Relaxed structures from a DFT study of the reaction OH* + phenol → OPh* + H2O (surface group's replacement) on hydroxylated hexagonal La2O3(0001), with 10.0 OH per nm²

They can include metastable forms and reference structures, such as a clean host or a free molecule. Learned potentials proposed many of the starting structures, and made any amorphous part.

A slab (C6H18La36O61), relaxed in r2SCAN+rVV10 with the first 45 atoms held:
121
Lattice="11.7859 0 0 -5.893 10.2069 0 0 0 30" pbc="T T F"
O 1.963 1.134 6
O 5.891 1.134 6
O 9.82 1.134 6
O -0.001 4.536 6
O 3.927 4.536 6
O 7.856 4.536 6
O -1.966 7.938 6
O 1.963 7.938 6
O 5.891 7.938 6
La -0.001 2.267 6.603
La 3.928 2.267 6.603
La 7.856 2.267 6.603
La -1.965 5.67 6.603
La 1.963 5.67 6.603
La 5.892 5.67 6.603
La -3.93 9.072 6.603
La -0.001 9.072 6.603
La 3.928 9.072 6.603
O 3.926 0 8.106
O 7.855 0 8.106
O 11.784 0 8.106
O 1.962 3.402 8.106
O 5.891 3.402 8.106
O 9.82 3.402 8.106
O -0.002 6.805 8.106
O 3.926 6.805 8.106
O 7.855 6.805 8.106
La 1.96 1.131 9.585
La 5.888 1.131 9.585
La 9.817 1.131 9.585
La -0.005 4.533 9.585
La 3.924 4.533 9.585
La 7.853 4.533 9.585
La -1.969 7.936 9.585
La 1.96 7.936 9.585
La 5.888 7.936 9.585
O -0.004 2.265 10.241
O 3.924 2.265 10.241
O 7.853 2.265 10.241
O -1.968 5.668 10.241
O 1.96 5.668 10.241
O 5.889 5.668 10.241
O -3.933 9.07 10.241
O -0.004 9.07 10.241
O 3.924 9.07 10.241
O 5.891 1.035 12.025
O 9.884 1.162 12.037
O 5.894 7.93 11.972
O 1.886 1.177 12.05
O 3.991 4.585 12.07
O 7.796 4.588 12.086
O -1.941 7.894 12.143
O 1.917 7.874 12.128
O -0.001 4.573 12.238
La 3.92 2.231 12.666
La 7.867 2.23 12.658
La 5.887 5.775 12.734
La 0 9.055 12.661
La 3.959 9.084 12.746
La -0.016 2.265 12.777
La -2.05 5.623 12.781
La 2.055 5.624 12.774
La -3.989 9.105 12.752
O 5.902 2.831 14.149
O 5.809 9.887 14.244
O 9.288 3.25 14.251
O 2.624 3.272 14.339
O 4.015 7.2 14.339
O 8.126 0.143 14.368
O 3.666 0.254 14.406
O -4.038 7.302 14.355
H 5.891 3.687 14.651
O -0.02 8.675 15.035
O 5.916 5.204 15.248
O -1.73 5.814 15.191
O 1.674 5.836 15.163
O 0.065 2.423 15.289
La 5.884 0.81 15.632
La 9.823 1.343 15.667
La 2.08 1.429 15.792
La 5.881 7.837 15.754
La 8.082 4.578 15.888
La 3.725 4.679 15.883
La -2.089 7.993 15.939
La 2.047 7.988 15.918
La -0.013 4.636 16.258
O 7.625 2.229 16.511
O 4.308 2.371 16.697
O -4.23 9.447 16.83
O 4.122 9.419 16.817
O 7.898 6.634 17.273
O 3.823 6.671 17.289
O 0.02 6.907 17.314
O -1.871 3.491 17.365
O 1.882 3.547 17.378
H 7.744 2.089 17.485
O -1.275 9.738 17.507
H 4.433 2.394 17.656
H -4.093 9.184 17.745
H 3.988 9.22 17.749
O 1.266 9.685 17.783
H 0.272 9.582 17.916
H 4.18 0.102 18.142
H 9.555 3.132 18.186
H 2.291 3.46 18.245
H 3.776 6.628 18.248
H 7.897 6.599 18.233
H 0.002 7.216 18.224
H 7.432 0.242 18.381
H 7.63 4.285 18.861
O 7.741 1.69 19.086
C 6.694 3.818 19.16
H 5.615 5.659 19.186
C 6.694 2.414 19.371
C 5.563 4.59 19.367
C 4.373 4.012 19.816
C 5.485 1.854 19.859
H 3.498 4.621 20.012
H 5.467 0.792 20.081
C 4.36 2.64 20.078
H 3.459 2.179 20.473

A slab (C6H18La36O61), relaxed in r2SCAN+rVV10 with the first 45 atoms held:
121
Lattice="11.7859 0 0 -5.893 10.2069 0 0 0 30" pbc="T T F"
O 1.963 1.134 6
O 5.891 1.134 6
O 9.82 1.134 6
O -0.001 4.536 6
O 3.927 4.536 6
O 7.856 4.536 6
O -1.966 7.938 6
O 1.963 7.938 6
O 5.891 7.938 6
La -0.001 2.267 6.603
La 3.928 2.267 6.603
La 7.856 2.267 6.603
La -1.965 5.67 6.603
La 1.963 5.67 6.603
La 5.892 5.67 6.603
La -3.93 9.072 6.603
La -0.001 9.072 6.603
La 3.928 9.072 6.603
O 3.926 0 8.106
O 7.855 0 8.106
O 11.784 0 8.106
O 1.962 3.402 8.106
O 5.891 3.402 8.106
O 9.82 3.402 8.106
O -0.002 6.805 8.106
O 3.926 6.805 8.106
O 7.855 6.805 8.106
La 1.96 1.131 9.585
La 5.888 1.131 9.585
La 9.817 1.131 9.585
La -0.005 4.533 9.585
La 3.924 4.533 9.585
La 7.853 4.533 9.585
La -1.969 7.936 9.585
La 1.96 7.936 9.585
La 5.888 7.936 9.585
O -0.004 2.265 10.241
O 3.924 2.265 10.241
O 7.853 2.265 10.241
O -1.968 5.668 10.241
O 1.96 5.668 10.241
O 5.889 5.668 10.241
O -3.933 9.07 10.241
O -0.004 9.07 10.241
O 3.924 9.07 10.241
O 5.9 1.038 12.005
O 1.896 1.187 12.036
O 9.879 1.17 12.027
O 5.897 7.936 11.961
O 4.006 4.579 12.077
O 7.793 4.565 12.102
O 1.89 7.87 12.147
O -0.007 4.562 12.245
O -1.949 7.901 12.156
La 3.932 2.22 12.69
La 7.867 2.211 12.672
La 2.05 5.611 12.747
La 5.895 5.787 12.734
La -4 9.127 12.748
La -0.017 9.075 12.688
La 3.96 9.091 12.713
La 0 2.245 12.794
La -2.053 5.624 12.758
O 5.943 2.708 14.238
O 5.722 9.94 14.194
O 9.303 3.202 14.288
O 2.608 3.299 14.323
O 4.008 7.175 14.318
O -4.083 7.33 14.335
O 8.178 0.037 14.386
O 3.64 0.264 14.387
H 5.884 3.591 14.684
O -1.782 5.803 15.147
O 1.62 5.906 15.139
O -0.062 8.688 15.08
O 5.925 5.164 15.21
O 0.12 2.423 15.331
La 9.92 1.284 15.646
La 5.838 0.786 15.846
La 3.698 4.737 15.823
La 5.867 7.81 15.772
La 2.112 8.063 15.76
La 2.173 1.438 15.889
La 8.08 4.523 15.884
La -2.168 7.993 15.888
La -0.03 4.645 16.18
O 7.734 2.107 16.599
O 4.339 2.544 16.694
O 4.032 9.402 16.832
O -4.552 9.531 16.802
O 7.841 6.644 17.193
O 3.877 6.666 17.277
O -1.896 9.986 17.298
O -1.865 3.599 17.39
O 1.876 3.684 17.392
O -0.307 6.974 17.458
H 7.855 2.137 17.557
H 4.552 2.285 17.607
H -4.013 9.41 17.592
H 3.963 9.147 17.756
O 1.034 9.254 17.83
H 0.38 8.495 17.852
H 4.316 0.075 18.159
H 7.841 6.581 18.152
H 3.775 6.737 18.229
H 9.668 3.444 18.307
H 2.207 3.588 18.289
H -0.52 6.728 18.365
H 0.662 10.019 18.363
O 5.838 1.258 18.69
H 5.303 3.826 18.926
C 6.602 2.139 19.287
C 6.256 3.513 19.342
H 8.137 0.732 19.835
C 7.848 1.778 19.856
C 7.097 4.448 19.926
H 6.782 5.487 19.967
C 8.681 2.726 20.439
C 8.322 4.072 20.476
H 9.622 2.408 20.874
H 8.97 4.805 20.939

A slab (C6H18La36O61), relaxed in r2SCAN+rVV10 with the first 45 atoms held:
121
Lattice="11.7859 0 0 -5.893 10.2069 0 0 0 30" pbc="T T F"
O 1.963 1.134 6
O 5.891 1.134 6
O 9.82 1.134 6
O -0.001 4.536 6
O 3.927 4.536 6
O 7.856 4.536 6
O -1.966 7.938 6
O 1.963 7.938 6
O 5.891 7.938 6
La -0.001 2.267 6.603
La 3.928 2.267 6.603
La 7.856 2.267 6.603
La -1.965 5.67 6.603
La 1.963 5.67 6.603
La 5.892 5.67 6.603
La -3.93 9.072 6.603
La -0.001 9.072 6.603
La 3.928 9.072 6.603
O 3.926 0 8.106
O 7.855 0 8.106
O 11.784 0 8.106
O 1.962 3.402 8.106
O 5.891 3.402 8.106
O 9.82 3.402 8.106
O -0.002 6.805 8.106
O 3.926 6.805 8.106
O 7.855 6.805 8.106
La 1.96 1.131 9.585
La 5.888 1.131 9.585
La 9.817 1.131 9.585
La -0.005 4.533 9.585
La 3.924 4.533 9.585
La 7.853 4.533 9.585
La -1.969 7.936 9.585
La 1.96 7.936 9.585
La 5.888 7.936 9.585
O -0.004 2.265 10.241
O 3.924 2.265 10.241
O 7.853 2.265 10.241
O -1.968 5.668 10.241
O 1.96 5.668 10.241
O 5.889 5.668 10.241
O -3.933 9.07 10.241
O -0.004 9.07 10.241
O 3.924 9.07 10.241
O 5.881 1.042 12.012
O 1.89 1.17 12.044
O 9.892 1.178 12.034
O 5.883 7.934 11.972
O 3.98 4.575 12.092
O 7.779 4.58 12.078
O -1.908 7.877 12.126
O -0.008 4.562 12.238
O 1.937 7.893 12.152
La 3.907 2.219 12.676
La 7.861 2.219 12.689
La 5.887 5.777 12.723
La -3.955 9.087 12.744
La 0.001 9.074 12.666
La 3.98 9.119 12.745
La -0.012 2.255 12.797
La -2.064 5.627 12.753
La 2.034 5.615 12.757
O 5.858 2.757 14.194
O 2.494 3.237 14.295
O 9.169 3.276 14.338
O -4.011 7.188 14.327
O 6.052 9.879 14.25
O 3.614 0.12 14.42
O 8.161 0.236 14.378
O 4.035 7.349 14.372
H 5.867 3.631 14.662
O 0.014 8.726 15.037
O -1.665 5.874 15.131
O 5.828 5.186 15.201
O 1.714 5.812 15.15
O -0.118 2.401 15.315
La 1.893 1.321 15.675
La 5.904 7.841 15.726
La 5.917 0.824 15.772
La 8.048 4.712 15.824
La 9.622 1.402 15.906
La 3.675 4.594 15.894
La -2.028 7.991 15.901
La 2.065 7.986 15.88
La -0.019 4.623 16.211
O 4.103 2.218 16.606
O 7.446 2.51 16.664
O 4.854 9.684 16.998
O -3.779 9.553 17.093
O 3.89 6.749 17.188
O 7.844 6.687 17.241
O 0.008 6.927 17.269
O 1.883 9.97 17.255
O -1.916 3.647 17.397
O 1.841 3.57 17.374
H 4.022 2.255 17.568
H 7.215 2.256 17.579
H 4.29 9.42 17.734
H -4.426 9.392 17.788
O -1.23 9.693 17.827
H -2.189 9.903 17.871
H 7.513 0.066 18.132
H 3.912 6.647 18.144
H -3.891 6.83 18.19
H -0.027 7.309 18.151
H 2.122 3.439 18.286
H 9.55 3.535 18.296
H 5.175 0.173 18.38
O 6.061 1.407 18.787
H 6.775 3.941 18.852
C 5.354 2.38 19.309
C 5.794 3.727 19.266
H 5.403 5.773 19.731
C 5.014 4.759 19.765
C 4.086 2.149 19.898
H 3.734 1.126 19.984
C 3.761 4.511 20.325
C 3.315 3.194 20.395
H 3.161 5.32 20.724
H 2.356 2.975 20.853

A slab (C6H18La36O61), relaxed in r2SCAN+rVV10 with the first 45 atoms held:
121
Lattice="11.7859 0 0 -5.893 10.2069 0 0 0 30" pbc="T T F"
O 1.963 1.134 6
O 5.892 1.134 6
O 9.82 1.134 6
O -0.001 4.536 6
O 3.927 4.536 6
O 7.856 4.536 6
O -1.966 7.938 6
O 1.963 7.938 6
O 5.892 7.938 6
La -0.001 2.267 6.603
La 3.928 2.267 6.603
La 7.856 2.267 6.603
La -1.965 5.67 6.603
La 1.963 5.67 6.603
La 5.892 5.67 6.603
La -3.93 9.072 6.603
La -0.001 9.072 6.603
La 3.928 9.072 6.603
O 3.926 0 8.106
O 7.855 0 8.106
O 11.784 0 8.106
O 1.962 3.402 8.106
O 5.891 3.402 8.106
O 9.82 3.402 8.106
O -0.002 6.805 8.106
O 3.926 6.805 8.106
O 7.855 6.805 8.106
La 1.96 1.131 9.585
La 5.888 1.131 9.585
La 9.817 1.131 9.585
La -0.005 4.533 9.585
La 3.924 4.533 9.585
La 7.853 4.533 9.585
La -1.969 7.936 9.585
La 1.96 7.936 9.585
La 5.888 7.936 9.585
O -0.004 2.265 10.241
O 3.924 2.265 10.241
O 7.853 2.265 10.241
O -1.968 5.668 10.241
O 1.96 5.668 10.241
O 5.889 5.668 10.241
O -3.933 9.07 10.241
O -0.004 9.07 10.241
O 3.924 9.07 10.241
O 5.883 1.046 12.03
O 1.89 1.156 12.036
O 9.887 1.174 12.05
O 5.882 7.935 11.959
O 3.97 4.571 12.097
O 7.775 4.572 12.073
O -1.909 7.884 12.112
O 1.944 7.916 12.137
O 0.003 4.554 12.264
La 3.896 2.219 12.668
La 7.867 2.23 12.699
La -2.063 5.629 12.743
La 2.043 5.646 12.74
La 5.887 5.779 12.728
La -3.959 9.071 12.743
La -0.004 9.068 12.661
La -0.003 2.239 12.817
La 4.001 9.116 12.751
O 5.832 2.825 14.183
O 6.065 9.852 14.22
O 2.462 3.173 14.324
O 9.216 3.308 14.32
O -4.047 7.125 14.292
O 4.044 7.303 14.317
O 3.672 0.167 14.418
O 8.096 0.312 14.479
H 5.871 3.692 14.668
O 0.053 8.693 15.024
O 1.758 5.812 15.118
O -1.637 5.911 15.087
O 5.832 5.207 15.233
O -0.096 2.326 15.356
La 5.868 0.822 15.671
La 1.93 1.283 15.721
La 5.904 7.817 15.73
La 8.07 4.758 15.785
La 3.684 4.568 15.864
La 2.12 7.965 15.895
La 9.627 1.473 15.968
La -1.974 8.017 15.951
La -0.001 4.62 16.102
O 4.153 2.255 16.712
O 7.365 2.494 16.696
O 4.181 9.351 16.673
O -4.122 9.398 16.904
O 3.881 6.548 17.25
O -1.962 3.787 17.3
O -3.85 6.7 17.309
O 0.063 6.866 17.255
O 1.817 3.538 17.379
H 4.134 9.482 17.63
O -1.113 9.711 17.588
O 1.421 9.699 17.649
H 4.067 2.25 17.669
H 7.472 2.499 17.656
H -4.081 8.839 17.687
H 0.492 9.689 18.006
H -1.815 10.122 18.097
H 7.969 0.09 18.151
H 7.997 6.457 18.238
H 3.875 6.715 18.195
H 0.037 7.159 18.17
H 1.897 3.513 18.336
H -2.053 3.648 18.251
O 9.202 0.947 18.523
C 9.013 1.797 19.51
H 6.869 1.559 19.595
H -0.687 2.241 19.751
C 7.721 2.1 19.997
C 10.1 2.48 20.101
C 7.534 3.053 20.991
C -1.889 3.43 21.092
H 6.53 3.262 21.343
C 8.615 3.734 21.542
H -1.033 3.939 21.522
H 8.463 4.475 22.316

A slab (C6H16La36O60), relaxed in r2SCAN+rVV10 with the first 45 atoms held:
118
Lattice="11.7859 0 0 -5.893 10.2069 0 0 0 30" pbc="T T F"
O 1.963 1.134 6
O 5.891 1.134 6
O 9.82 1.134 6
O -0.001 4.536 6
O 3.927 4.536 6
O 7.856 4.536 6
O -1.966 7.938 6
O 1.963 7.938 6
O 5.891 7.938 6
La -0.001 2.267 6.603
La 3.928 2.267 6.603
La 7.856 2.267 6.603
La -1.965 5.67 6.603
La 1.963 5.67 6.603
La 5.892 5.67 6.603
La -3.93 9.072 6.603
La -0.001 9.072 6.603
La 3.928 9.072 6.603
O 3.926 0 8.106
O 7.855 0 8.106
O 11.784 0 8.106
O 1.962 3.402 8.106
O 5.891 3.402 8.106
O 9.82 3.402 8.106
O -0.002 6.805 8.106
O 3.926 6.805 8.106
O 7.855 6.805 8.106
La 1.96 1.131 9.585
La 5.888 1.131 9.585
La 9.817 1.131 9.585
La -0.005 4.533 9.585
La 3.924 4.533 9.585
La 7.853 4.533 9.585
La -1.969 7.936 9.585
La 1.96 7.936 9.585
La 5.888 7.936 9.585
O -0.004 2.265 10.241
O 3.924 2.265 10.241
O 7.853 2.265 10.241
O -1.968 5.668 10.241
O 1.96 5.668 10.241
O 5.889 5.668 10.241
O -3.933 9.07 10.241
O -0.004 9.07 10.241
O 3.924 9.07 10.241
O 5.882 1.047 12.015
O 1.895 1.165 12.041
O 9.886 1.173 12.04
O 5.887 7.928 11.96
O 3.978 4.573 12.096
O 7.785 4.577 12.086
O -1.918 7.886 12.122
O 1.931 7.902 12.133
O -0.005 4.561 12.257
La 3.909 2.22 12.674
La 7.86 2.223 12.677
La -2.059 5.636 12.75
La 5.886 5.78 12.73
La -3.973 9.085 12.749
La -0.002 9.071 12.662
La 3.991 9.107 12.749
La -0.005 2.241 12.805
La 2.041 5.639 12.753
O 5.874 2.793 14.195
O 5.978 9.87 14.199
O 2.487 3.219 14.307
O 9.214 3.251 14.328
O -4.029 7.173 14.317
O 4.023 7.268 14.326
O 3.648 0.167 14.416
O 8.122 0.242 14.406
H 5.873 3.663 14.671
O 0.015 8.677 15.019
O 1.703 5.826 15.143
O -1.679 5.86 15.134
O 5.846 5.2 15.228
O -0.076 2.352 15.341
La 5.902 0.797 15.728
La 1.971 1.336 15.727
La 9.65 1.409 15.847
La 8.059 4.702 15.805
La 5.899 7.82 15.75
La 3.676 4.618 15.852
La -2.033 8.005 15.922
La 2.088 8.007 15.892
La -0.01 4.621 16.163
O 4.183 2.307 16.662
O 7.4 2.504 16.721
O -4.122 9.375 16.799
O 4.356 9.443 16.784
O 3.865 6.619 17.25
O 7.903 6.611 17.295
O 0.016 6.895 17.298
O 1.84 3.546 17.381
O -1.908 3.595 17.375
O 1.699 9.966 17.383
H 4.061 2.207 17.614
H 7.556 2.201 17.622
H 3.861 9.386 17.61
O -1.21 9.759 17.593
H -4.044 9.238 17.749
H 1.106 9.824 18.128
H 3.864 6.714 18.206
H -0.021 7.179 18.216
H 2.018 3.418 18.316
H 9.635 3.598 18.304
H 7.831 6.607 18.252
C -1.536 10.027 18.836
H 5.5 1.647 18.972
H -2.665 8.217 19.126
C 4.816 0.985 19.496
C -2.354 9.151 19.587
C 4.435 1.27 20.801
C -2.725 9.448 20.89
H 4.806 2.172 21.275
H -3.355 8.753 21.434
C 3.599 0.412 21.507
H 3.306 0.639 22.524

A slab (C6H16La36O60), relaxed in r2SCAN+rVV10 with the first 45 atoms held:
118
Lattice="11.7859 0 0 -5.893 10.2069 0 0 0 30" pbc="T T F"
O 1.963 1.134 6
O 5.891 1.134 6
O 9.82 1.134 6
O -0.001 4.536 6
O 3.927 4.536 6
O 7.856 4.536 6
O -1.966 7.938 6
O 1.963 7.938 6
O 5.891 7.938 6
La -0.001 2.267 6.603
La 3.928 2.267 6.603
La 7.856 2.267 6.603
La -1.965 5.67 6.603
La 1.963 5.67 6.603
La 5.892 5.67 6.603
La -3.93 9.072 6.603
La -0.001 9.072 6.603
La 3.928 9.072 6.603
O 3.926 0 8.106
O 7.855 0 8.106
O 11.784 0 8.106
O 1.962 3.402 8.106
O 5.891 3.402 8.106
O 9.82 3.402 8.106
O -0.002 6.805 8.106
O 3.926 6.805 8.106
O 7.855 6.805 8.106
La 1.96 1.131 9.585
La 5.888 1.131 9.585
La 9.817 1.131 9.585
La -0.005 4.533 9.585
La 3.924 4.533 9.585
La 7.853 4.533 9.585
La -1.969 7.936 9.585
La 1.96 7.936 9.585
La 5.888 7.936 9.585
O -0.004 2.265 10.241
O 3.924 2.265 10.241
O 7.853 2.265 10.241
O -1.968 5.668 10.241
O 1.96 5.668 10.241
O 5.889 5.668 10.241
O -3.933 9.07 10.241
O -0.004 9.07 10.241
O 3.924 9.07 10.241
O 5.883 1.053 12.017
O 1.894 1.164 12.042
O 9.884 1.171 12.04
O 5.887 7.921 11.957
O 3.976 4.573 12.097
O 7.788 4.575 12.086
O -1.918 7.894 12.121
O 1.925 7.906 12.127
O -0.001 4.555 12.272
La 3.905 2.222 12.677
La 7.865 2.225 12.681
La -2.055 5.641 12.741
La 2.043 5.648 12.75
La 5.888 5.774 12.725
La -3.979 9.085 12.747
La -0.002 9.078 12.663
La 3.99 9.104 12.749
La -0.007 2.231 12.816
O 5.875 2.805 14.188
O 5.954 9.838 14.175
O 2.488 3.22 14.327
O 9.244 3.255 14.33
O -4.022 7.171 14.314
O 4.006 7.255 14.322
O 3.652 0.196 14.423
O 8.115 0.254 14.412
H 5.879 3.664 14.68
O 0.013 8.692 15.026
O 1.696 5.846 15.134
O -1.665 5.876 15.109
O 5.856 5.217 15.233
O -0.053 2.305 15.353
La 5.898 0.815 15.736
La 5.889 7.82 15.733
La 2.015 1.348 15.768
La 3.682 4.651 15.843
La 8.074 4.727 15.797
La 9.641 1.409 15.862
La -2.036 8.009 15.919
La 2.072 8.014 15.907
La -0.009 4.598 16.105
O 4.246 2.383 16.695
O 7.414 2.531 16.694
O -4.182 9.359 16.779
O 4.338 9.43 16.774
O -3.818 6.619 17.308
O 3.845 6.627 17.266
O 0.003 6.878 17.283
O -1.892 3.612 17.368
O 1.835 3.559 17.375
O 1.691 10.01 17.374
O -1.369 9.84 17.534
H 4.157 2.26 17.647
H 7.528 2.288 17.618
H 3.872 9.366 17.615
H -4.071 9.168 17.715
H 3.887 6.719 18.221
H -0.069 7.012 18.232
H 1.206 9.974 18.204
H 2.046 3.515 18.311
H 9.664 3.639 18.3
H -3.8 6.652 18.267
H 2.609 1.055 18.683
C -1.528 10.006 18.829
C 3.321 0.592 19.36
H 0.135 8.76 19.386
C -0.66 9.395 19.763
C 3.173 0.773 20.73
H 2.358 1.387 21.098
C -0.817 9.585 21.128
C 4.05 0.175 21.627
H -0.128 9.102 21.813
H 3.933 0.32 22.693

A slab (C6H16La36O60), relaxed in r2SCAN+rVV10 with the first 45 atoms held:
118
Lattice="11.7859 0 0 -5.893 10.2069 0 0 0 30" pbc="T T F"
O 1.963 1.134 6
O 5.892 1.134 6
O 9.82 1.134 6
O -0.001 4.536 6
O 3.927 4.536 6
O 7.856 4.536 6
O -1.966 7.938 6
O 1.963 7.938 6
O 5.892 7.938 6
La -0.001 2.267 6.603
La 3.928 2.267 6.603
La 7.856 2.267 6.603
La -1.965 5.67 6.603
La 1.963 5.67 6.603
La 5.892 5.67 6.603
La -3.93 9.072 6.603
La -0.001 9.072 6.603
La 3.928 9.072 6.603
O 3.926 0 8.106
O 7.855 0 8.106
O 11.784 0 8.106
O 1.962 3.402 8.106
O 5.891 3.402 8.106
O 9.82 3.402 8.106
O -0.002 6.805 8.106
O 3.926 6.805 8.106
O 7.855 6.805 8.106
La 1.96 1.131 9.585
La 5.888 1.131 9.585
La 9.817 1.131 9.585
La -0.005 4.533 9.585
La 3.924 4.533 9.585
La 7.853 4.533 9.585
La -1.969 7.936 9.585
La 1.96 7.936 9.585
La 5.888 7.936 9.585
O -0.004 2.265 10.241
O 3.924 2.265 10.241
O 7.853 2.265 10.241
O -1.968 5.668 10.241
O 1.96 5.668 10.241
O 5.889 5.668 10.241
O -3.933 9.07 10.241
O -0.004 9.07 10.241
O 3.924 9.07 10.241
O 5.882 1.047 12.013
O 1.895 1.164 12.04
O 9.887 1.174 12.04
O 5.886 7.929 11.961
O 3.977 4.573 12.097
O 7.784 4.576 12.084
O -1.916 7.884 12.122
O 1.933 7.903 12.133
O -0.004 4.561 12.257
La 3.907 2.22 12.674
La 7.859 2.222 12.677
La -2.06 5.636 12.748
La 5.887 5.78 12.73
La -3.969 9.083 12.748
La -0.002 9.072 12.663
La 3.99 9.109 12.749
La -0.004 2.242 12.804
La 2.041 5.639 12.754
O 5.87 2.788 14.196
O 5.997 9.873 14.203
O 2.482 3.214 14.307
O 9.205 3.252 14.33
O -4.032 7.16 14.311
O 4.019 7.283 14.33
O 3.648 0.16 14.413
O 8.122 0.246 14.402
H 5.867 3.659 14.67
O 0.018 8.676 15.02
O 1.707 5.823 15.146
O -1.677 5.862 15.131
O 5.836 5.199 15.227
O -0.086 2.353 15.341
La 5.899 0.795 15.729
La 1.958 1.324 15.716
La 8.053 4.708 15.8
La 5.901 7.82 15.75
La 9.638 1.413 15.854
La 3.671 4.609 15.86
La -2.027 8.001 15.926
La 2.095 8.005 15.891
La -0.013 4.619 16.163
O 4.171 2.293 16.665
O 7.386 2.512 16.721
O -4.117 9.37 16.804
O 4.367 9.449 16.782
O 3.872 6.623 17.248
O 7.905 6.61 17.295
O 0.012 6.89 17.299
O 1.834 3.548 17.384
O -1.917 3.599 17.374
O 1.713 9.975 17.375
H 4.051 2.19 17.616
H 7.546 2.222 17.625
H 3.873 9.387 17.608
O -1.2 9.751 17.594
H -4.046 9.227 17.754
H 1.134 9.844 18.133
H 3.876 6.717 18.204
H -0.023 7.179 18.216
H 2.009 3.408 18.318
H 9.632 3.612 18.305
H 7.835 6.61 18.252
C -1.511 10.018 18.84
H 5.53 1.637 18.964
H -2.646 8.214 19.14
C 4.853 0.974 19.496
C -2.324 9.145 19.6
C 4.492 1.257 20.807
C -2.678 9.441 20.907
H 4.873 2.157 21.279
C 3.661 0.4 21.522
H -3.303 8.746 21.459
H 3.383 0.627 22.543

A slab (C6H16La36O60), relaxed in r2SCAN+rVV10 with the first 45 atoms held:
118
Lattice="11.7859 0 0 -5.893 10.2069 0 0 0 30" pbc="T T F"
O 1.963 1.134 6
O 5.892 1.134 6
O 9.82 1.134 6
O -0.001 4.536 6
O 3.927 4.536 6
O 7.856 4.536 6
O -1.966 7.938 6
O 1.963 7.938 6
O 5.892 7.938 6
La -0.001 2.267 6.603
La 3.928 2.267 6.603
La 7.856 2.267 6.603
La -1.965 5.67 6.603
La 1.963 5.67 6.603
La 5.892 5.67 6.603
La -3.93 9.072 6.603
La -0.001 9.072 6.603
La 3.928 9.072 6.603
O 3.926 0 8.106
O 7.855 0 8.106
O 11.784 0 8.106
O 1.962 3.402 8.106
O 5.891 3.402 8.106
O 9.82 3.402 8.106
O -0.002 6.805 8.106
O 3.926 6.805 8.106
O 7.855 6.805 8.106
La 1.96 1.131 9.585
La 5.888 1.131 9.585
La 9.817 1.131 9.585
La -0.005 4.533 9.585
La 3.924 4.533 9.585
La 7.853 4.533 9.585
La -1.969 7.936 9.585
La 1.96 7.936 9.585
La 5.888 7.936 9.585
O -0.004 2.265 10.241
O 3.924 2.265 10.241
O 7.853 2.265 10.241
O -1.968 5.668 10.241
O 1.96 5.668 10.241
O 5.889 5.668 10.241
O -3.933 9.07 10.241
O -0.004 9.07 10.241
O 3.924 9.07 10.241
O 5.882 1.047 12.015
O 1.895 1.165 12.041
O 9.887 1.174 12.041
O 5.886 7.929 11.96
O 3.976 4.573 12.097
O 7.785 4.576 12.084
O -1.916 7.885 12.121
O 1.933 7.902 12.132
O -0.004 4.561 12.259
La 3.907 2.221 12.675
La 7.86 2.222 12.678
La -2.06 5.636 12.749
La 5.886 5.78 12.729
La -3.971 9.084 12.747
La -0.002 9.071 12.661
La 3.99 9.108 12.749
La -0.004 2.242 12.806
La 2.041 5.64 12.756
O 5.871 2.793 14.196
O 5.993 9.867 14.202
O 2.486 3.214 14.313
O 9.21 3.25 14.329
O -4.028 7.161 14.308
O 4.017 7.279 14.327
O 3.647 0.161 14.416
O 8.124 0.244 14.405
H 5.868 3.664 14.67
O 0.019 8.674 15.016
O 1.708 5.824 15.148
O -1.676 5.859 15.13
O 5.838 5.2 15.225
O -0.081 2.348 15.342
La 5.9 0.797 15.727
La 1.964 1.325 15.726
La 5.902 7.821 15.746
La 8.056 4.706 15.8
La 9.641 1.412 15.855
La 3.675 4.612 15.862
La -2.029 8.002 15.918
La 2.092 8.007 15.894
La -0.012 4.618 16.162
O 4.179 2.3 16.671
O 7.389 2.513 16.72
O -4.125 9.369 16.81
O 4.365 9.446 16.782
O 3.874 6.624 17.25
O 7.904 6.609 17.293
O 0.012 6.893 17.298
O 1.835 3.545 17.384
O -1.913 3.596 17.373
O 1.71 9.979 17.375
H 4.057 2.184 17.62
H 7.546 2.218 17.623
H 3.875 9.386 17.611
O -1.215 9.76 17.572
H -4.047 9.206 17.756
H 1.149 9.855 18.149
H 7.824 6.618 18.249
H 3.89 6.732 18.205
H -0.025 7.172 18.218
H 2.007 3.42 18.321
H 9.63 3.608 18.302
C -1.473 9.976 18.84
H 5.528 1.618 18.975
H -2.559 8.138 19.121
C 4.895 0.918 19.515
C -2.231 9.056 19.602
C 4.593 1.142 20.852
C -2.523 9.293 20.936
H 4.976 2.033 21.339
H -3.105 8.564 21.49
C 3.821 0.238 21.574
H 3.591 0.418 22.616
